Calculated properties

When Nb_3/graphene (most stable horizontal arrangement) is calculated with r²SCAN+rVV10, the shortest Nb-Nb distance within the cluster is 2.40 Å, the shortest distance to a surface C atom is 2.24 Å, the net Bader charge on the cluster is 1.43 e, the net Hirshfeld spin moment on the cluster is 0.9 μB and the adhesion energy against the free cluster frozen in this shape (positive if bound) is 3.37 eV.